Calculated properties

formula  space group  case  method  remark  result
amorphous In-Zn oxide (In:Zn = 1:3)  -  O atom (bonded to 2 In and 2 Zn; 3.41 Å from the defect) at an O vacancy (charge +2; the missing O was bonded to 3 In and 1 Zn; nearest metals In at 2.0 Å, In at 2.2 Å, In at 2.6 Å, Zn at 2.8 Å and Zn at 2.9 Å)  HSE06 on r²SCAN geometries  such values missed their lab check; a learned potential made the glass; includes a lasting rearrangement of the glass  quadrupole coupling C_Q of ¹⁷O 3.65 MHz
In2O3 (Ia-3) with W on 3.12% of the In sites (9.5×10²⁰ cm⁻³)  -  periodic array of neutral dopants, site beside 6 O, at the undoped r2SCAN lattice, site symmetry 2, no spin-orbit coupling  HSE06 on r²SCAN geometries  this method missed its lab check; another form is close in energy, and other methods may prefer it  computed change in the band gap on doping (between the host-like band edges) -0.026 eV
α-cristobalite SiO₂(101) surface with 4.9 NH₂/nm²  -  band of the Si-N stretch of NH2 bonded to Si (mixed with the motion of the slab's own bonds; rock of NH2 bonded to Si; 2 modes per cell) at the reacting site before the step N-H* + HfCl4 → N-HfCl3* + HCl, 1.6 nm² supercell  GGA-PBEsol  not checked against measurements; one of several forms of this termination  infrared intensity (per cell, field normal to the surface) 44 km/mol
krypton–indium neutral-atom pair in isolation  -  lowest of the calculated electronic states  scalar-relativistic r²SCAN  -  energy of the next electron configuration found above the lowest (0.8 Å apart) 0.41 eV; energy of the next electron configuration found above the lowest (2.8 Å apart) 0.97 eV; energy of the next electron configuration found above the lowest (3 Å apart) 0.70 eV; energy of the next electron configuration found above the lowest (3.25 Å apart) 0.44 eV; energy of the next electron configuration found above the lowest (3.5 Å apart) 0.27 eV
amorphous indium gallium zinc oxide with an atomic ratio of In:Ga:Zn = 5:1:6  -  O atom (neighbours Zn at 1.88 Å (which has 4 O), Zn at 1.92 Å (4 O), In at 2.11 Å (6 O); 3.79 Å from the defect) at an O vacancy holding one H (charge -1; as H on metal; the missing O was bonded to 2 In and 2 Zn; nearest metals Zn at 1.9 Å, In at 2.1 Å, In at 2.1 Å, Zn at 2.5 Å and In at 3.2 Å)  r²SCAN ΔSCF  not checked against measurements; a learned potential made the glass; it may ionize in a larger cell; metals trap two of the electrons, and in HSE06 such forms are almost never as stable as charge +1; without the cell's charged background, about 0.2 eV higher per unit of positive charge  core-level O 1s binding-energy shift (relative to its element's mean in the defect-free film) -0.38 eV
a-SiBCN containing 8 at.% H (Si₂₈B₂₄N₅₄C₈H₁₀ cell)  -  one Ar atom, TS structure at the bottleneck window of one cell, a ring made up of 4 Si, 3 B and 7 N, centered 1.73 Å from the nearest atom of the guest-free glass, shortest contact r(Ar···H) = 2.07 Å  r²SCAN+rVV10  the glass is a bond-switching model  Bader charge of Ar -0.05 e; largest displacement of an atom of the glass 0.61 Å; strain energy of the glass 1.25 eV
amorphous In-Ga oxide (In:Ga = 1:1)  -  O atom (bonded to 1 In and 2 Ga at 1.87 to 2.10 Å), defect-free, quenched sample 4  LAK on r²SCAN geometries  such values missed their lab check; a learned potential made the glass  quadrupole coupling C_Q of ¹⁷O 5.95 MHz
gaseous WOBr2  -  name: dibromooxotungsten  ωB97X-D3(BJ)  a ground state's spin is unsure  zero-point energy 0.124 eV
amorphous HfO2 with 6.7 OH per nm²  -  reaction C5H13O2Si* + H* → C3H8 + C2H6O2Si* at a full inhibitor layer of trimethoxy(propyl)silane (bound by Si(nPr)(OMe)3 + H* → SiC5H13O2* + CH4O; 2.5 per nm²), 1.19 nm² cell  transition-state theory on optB88-vdW//r²SCAN+rVV10  r2SCAN+rVV10 missed its lab check on layers' densities and losses; one patch of a glass that a learned potential made; with estimated vibrations  log10 of the rate constant of the forward reaction in s⁻¹ (250 °C) -5.9
2×1-reconstructed Si(100) with both atoms of each dimer terminated by one H apiece  -  reaction Si-H* + Ru(EtCp)2 → Si-Ru(EtCp)* + EtCpH (Ru(EtCp)2 = bis(ethylcyclopentadienyl)ruthenium) at a full inhibitor layer of butylphosphonic acid (bound by BuPO3H2 + H* → PC4H10O3* + H2; 5.1 per nm²), less one molecule per cell,, at a gas pressure of 10 Pa, in a 1.18 nm² simulation cell  transition-state theory on HSE06-D3(BJ)//r²SCAN+rVV10  not checked against measurements; a structure isn't fully relaxed; a surface atom is drawn up, over an unknown barrier; from a constrained structure, not a true saddle; its electronic state is in doubt; other bonds change too; with estimated vibrations  log10 of the rate constant of the reaction from the adsorbed state in s⁻¹ (250 °C) -58.4
gaseous Ag(Me-amd)  -  Me-amd: N,N'-dimethylacetamidinato  PBE0-D3(BJ)  -  shortest Ag-N distance (centre to ligand) 2.251 Å; longest Ag-N distance (centre to ligand) 2.256 Å; intrinsic atomic orbital charge on the central Ag 0.60 e; Bader charge on the central Ag 0.55 e
bare Ru(0001)  -  (cyclopentadienyl)tris(dimethylamido)hafnium adsorbed on a full inhibitor layer of methanethiol (bound by MeSH → CH3S* + ½ H2; 6.3 per nm²), less one molecule per cell,, 1.57 nm² cell  r²SCAN+rVV10  -  shortest distance from the molecule's H to an inhibitor's S 2.70 Å; height of the precursor's Hf above the undisturbed layer's top heavy atom 3.4 Å; net Bader charge of the adsorbed molecule -0.01 e
wurtzite GaN  P63mc  Mn on Ga's site, charge +2, spin 1, about C3v symmetry, nucleus: Ga with 4 N at 1.92 to 2.05 Å, 3.21 Å from the atom with the most spin, mean of 9 alike  r²SCAN on HSE06 geometries  the isotropic part lacks core polarization; in a test radical the isotropic part was over 25% off the all-electron value  isotropic ⁶⁹Ga hyperfine coupling a 26.6 MHz; axial ⁶⁹Ga hyperfine coupling b (A∥ = a + 2b) 2.12 MHz
low-density a-InGaZnO₄ model with ρ = 4.75 g·cm⁻³  -  O atom (bonded to 1 In, 1 Ga and 2 Zn; 3.18 Å from the defect) at an O vacancy holding one H (charge -1; as H on metal; the missing O was bonded to 1 In, 1 Ga and 2 Zn; nearest metals Zn at 1.7 Å, Ga at 2.0 Å, Zn at 2.3 Å, In at 2.5 Å and Zn at 3.2 Å)  r²SCAN  not checked against measurements; a learned potential made the glass; it may ionize in a larger cell; metals trap two of the electrons, and in HSE06 such forms are almost never as stable as charge +1; without the cell's charged background, about 0.2 eV higher per unit of positive charge; with the core hole its sign may differ  initial-state O 1s binding-energy shift (relative to its element's mean in the defect-free film) -0.12 eV; initial-state O 1s binding-energy shift (relative to the same atom without the defect) -0.45 eV
amorphous Al2O3 with 7.2 OH per nm²  -  surface O atom (bonded to H, and to Si of the adsorbate; donating an H bond to O; 0.1 Å below the adsorbate-free surface's top heavy atom) beside reacted SiBr4 (split into Br3HOSi (with OH from the slab, with no bond to the surface) and Br (on Al)), coverage 0.90 per nm²  HSE06 ΔSCF on r²SCAN+rVV10 geometries  its lab check passed, but had no case like this; one small patch, and a learned potential made the glass; the surface is metastable, as it has a lower form; other products may be lower  core-level O 1s binding energy (from the vacuum level of the adsorbate-free surface, calibrated to one measured line) 537.05 eV; core-level O 1s binding-energy shift (relative to the substrate's own line) 1.06 eV
the gas-phase dissociative electron attachment e⁻ + SeCl(NH2) → SeCl⁻ + NH2  -  -  B2GP-PLYP-D3(BJ)//ωB97X-D3(BJ)  not checked against measurements  thermochemical threshold energy at 0 K 0.17 eV
MoPt2-type VNi₂  -  structure optimized with r2SCAN, axes chosen so that c > b > a  PBEsol + Boltzmann transport with a constant mean free path  the same calculation in r2SCAN missed its lab check; a component's sign depends on the scattering that is assumed; so anisotropic that a polycrystal's value can lie far from the mean  ordinary weak-field Hall coefficient at 295 K (negative if electron-like) (field along a) 0.955 ×10⁻¹⁰ m³/C; ordinary weak-field Hall coefficient at 295 K (negative if electron-like) (field along b) -0.232 ×10⁻¹⁰ m³/C; ordinary weak-field Hall coefficient at 295 K (negative if electron-like) (field along c) 0.743 ×10⁻¹⁰ m³/C; ordinary weak-field Hall coefficient at 295 K (negative if electron-like) (averaged over directions) 0.489 ×10⁻¹⁰ m³/C
ordered In₀.₁₂₅Al₀.₈₇₅N  Cm, No. 8  argon interstitial, ordered alloy  r²SCAN with HSE06 band edges  the carriers may be the host's own; a lower state may be missing; an unsure finite-size correction; the host's gap may be too narrow  transition level above valence band (+2/+1) 0.73 eV; transition level below conduction band (+2/+1) 3.80 eV
amorphous In-Ga-O with In:Ga = 2:1  -  O atom (bonded to 1 In and 2 Ga; 1.70 Å from the defect) at interstitial H (charge -1; as a hydroxyl; nearest metals Ga at 2.4 Å, In at 2.4 Å, Ga at 2.4 Å, In at 2.7 Å and Ga at 2.7 Å)  r²SCAN  such values missed their lab check; a learned potential made the glass; the structure isn't a minimum in HSE06; metals trap two of the electrons, and in HSE06 such forms are almost never as stable as charge +1  quadrupole coupling C_Q of ¹⁷O -3.82 MHz; field-gradient asymmetry η 0.79
one Na adatom on freestanding monolayer h-BN with a ring vacancy of six atoms whose 6 edge atoms each bear one H  -  -  r²SCAN+rVV10  this method missed its lab check  binding energy (at its deepest site, against the free atom, positive if bound) 0.17 eV; energy relative to the free atom (at the transition state for passing through) 0.95 eV; energy relative to bulk Na (at its deepest site) 0.96 eV; energy relative to bulk Na (at the transition state for passing through) 2.08 eV; energy relative to an adatom on the pristine sheet (at its deepest site) -0.03 eV; energy relative to an adatom on the pristine sheet (at the transition state for passing through) 1.09 eV
borophosphosilicate glass (BPSG) with 3 B and 2 P atoms per 14 Si atoms (Si₂₈B₆P₄O₇₅ cell)  -  reaction B-O + H2 → B-H + H-O of one molecule with one B-O bond, for one 1.37 Å B–O bond chosen for a low-energy transition state, attacked B bonded to 3 O, leaving O bonded to 1 B and 1 Si with a bond angle of 129°  transition-state theory on r²SCAN+rVV10  not checked against measurements; the glass is a bond-switching model; the highest of 2 saddles; no tunnelling or back reaction  log10 of the prefactor in s⁻¹ (including the zero-point term, 900 °C) 12.2
transition state 1 in the aqueous-phase Ge–O scission of the GeO₂ model cluster Ge(OH)₃-OGe(OH)₃ by HF  -  3 further explicit waters, etchant at 1 mol/L, associative path; at this point: Ge-F forms  B3LYP-D4/C-PCM  -  Ge-O distance (bond to the leaving group) 1.778 Å; magnitude of the imaginary frequency 126 cm-1; Ge-F distance (forming bond) 2.411 Å; angle between the forming bond and the bond to the leaving group 82 degrees
a-Si₃N₄ with 4.3 NH₂/nm² and 4.3 NH/nm²  -  reaction N-H* + Hf(MeCp)2Me2 → N-Hf(MeCp)2Me* + CH4 (Hf(MeCp)2Me2 = dimethylbis(methylcyclopentadienyl)hafnium) at a full inhibitor layer of acetylacetone (enol) (bound by Hacac + NH2* → C5H7O2* + NH3; 3.4 per nm²), less one molecule per cell,, at a gas pressure of 10 Pa, in a 1.16 nm² simulation cell  transition-state theory on optB88-vdW//r²SCAN+rVV10  not checked against measurements; its edge-sharing tetrahedra may be unusually reactive; one patch of a glass that a learned potential made; the slab has a lower form; with estimated vibrations  Arrhenius activation energy of the reaction from the adsorbed state (250 °C) 2.41 eV; log10 of the rate constant of the reaction from the adsorbed state in s⁻¹ (250 °C) -12.0; log10 of the reaction probability per collision (250 °C) -20.2
monoclinic (P21/c) ZrO2 with Ge on 6.25% of the cation sites  -  stress-free, one quasi-random Zr30Ge2O64 cell  r²SCAN+rVV10  -  density 5.806 g/cm³; effective polar phonon frequency 346 cm-1
MoCl₂  Cmce, No. 64  -  optB88-vdW//rev-vdW-DF2  not checked against measurements  harmonic free energy of formation at 200 °C (from solid Mo and Cl2 gas at 1 bar) -0.858 eV/atom; harmonic free energy of formation at 300 °C (from solid Mo and Cl2 gas at 1 bar) -0.804 eV/atom; harmonic free energy of formation at 400 °C (from solid Mo and Cl2 gas at 1 bar) -0.750 eV/atom
monoclinic (P21/c) Hf0.5Zr0.5O2 with Sr on 3.12% of the cation sites and compensating vacancies on 1.56% of the O sites  -  clamped to the polar phase's (001) plane at +2% biaxial strain, in its own lowest orientation, one quasi-random Zr16Hf15SrO63 cell  r²SCAN+rVV10  not checked against measurements  mean static permittivity (at fixed strain) 18.6; static permittivity normal to the film (at fixed strain, with its long axis in the film's plane and its twofold axis in the film's plane) 20.9; mean optical permittivity 4.66; lowest principal static permittivity (at fixed strain) 15.7; middle principal static permittivity (at fixed strain) 19.1; highest principal static permittivity (at fixed strain) 20.9
C-type Y₂O₃  -  tantalum-on-yttrium substitution, at the 24d position, 6 × O at ⟨d⟩ = 2.28 Å, all Δμ = 0 relative to the elements  rev-vdW-DF2 with HSE06 band edges  not checked against measurements  formation energy with Fermi level in mid gap 1.36 eV; most stable charge with Fermi level in mid gap 2 e
breakdown of Co(PF₃)₂ already adsorbed on Al/Co-terminated CoAl(110) into Co(PF₃)* and PF₃*  -  -  r²SCAN+rVV10//rev-vdW-DF2  this method puts whole depositions too far uphill; the energy of spin polarization is rev-vdW-DF2's; the slab's lower magnetic state isn't used  reaction energy (each species adsorbed separately) -0.58 eV
aqueous-phase reaction between H₂O₂ and GeH₂(GeH₃)₂ forming GeH₂(OOH)(GeH₃) and GeH₄  -  purely implicit solvation in pure water, undissociated molecules at 1 M  PBE0-D3(BJ)/SMD//B3LYP-D4  checked against only a few measurements  Gibbs energy of reaction at 25 °C 27.7 kJ/mol
the reaction Al(CH3CH(CH2)CH3)I2* → Al(CH3CH(CH2)CH3)I* + I* on Al-terminated θ-CuAl2(001)  -  -  RPBE//rev-vdW-DF2  this method puts whole depositions too far uphill  reaction energy (each species adsorbed separately) 0.03 eV
aqueous cleavage of the Si-O bond of Si(CH3)2-O in the ring Si(CH3)2O(SiH2O)2 (a cluster model of a low-k organosilicate) by water (helped by H3PO4)  -  adduct-free direct pathway, 1 M etchant, 3 added explicit waters  PBE0-D3(BJ)/SMD//B3LYP-D4  this method missed its lab check; the change with temperature is unreliable  log10 of the Eyring rate per bond in s⁻¹ (80 °C, 1 mol/L of etchant) -2.5; log10 of the Eyring rate per bond in s⁻¹ (160 °C, 1 mol/L of etchant) -1.5
amorphous indium gallium zinc oxide with an atomic ratio of In:Ga:Zn = 5:1:3  -  Zn atom (bonded to 4 O; 3.78 Å from the defect) at an O vacancy holding one H (charge +1; as H on metal; the missing O was bonded to 2 In and 2 Zn; nearest metals Zn at 1.7 Å, In at 2.5 Å, In at 2.7 Å, Zn at 2.8 Å and Ga at 3.1 Å)  r²SCAN  not checked against measurements; a learned potential made the glass; includes a lasting rearrangement of the glass; without the cell's charged background, about 0.2 eV higher per unit of positive charge; with the core hole its sign may differ  initial-state Zn 1s binding-energy shift (relative to its element's mean in the defect-free film) -0.16 eV; initial-state Zn 1s binding-energy shift (relative to the same atom without the defect) -0.12 eV